Within CCSD(T)//PBE0-D3(BJ), the gas-phase reaction Ru(CO)4(PH3) → Ru(CO)4 + PH3 is found to have a BDE at 298 K of 120.1 kJ mol⁻¹.
Within PBE0-D3(BJ), the gas-phase reaction Mg(dmap)2 → Mg(dmap) + dmap (dmap: 1-dimethylamino-2-propoxo) (remark: not checked against measurements) is found to have a BDE at 298 K of 459.3 kJ mol⁻¹ and an entropy of reaction, ΔS_rxn (T = 298 K, P = 1 bar) of 221 J/(mol K).